* P21/c-phase HfO2 with 6.25% of the cation sites taken by Al and 3.12% of the anion sites taken by H, fully relaxed, single Hf30Al2O62H2 SQS: r2SCAN+rVV10 CN_eff(H) 2.3, mean bond distance of H to its bonded neighbours 2.045 angstrom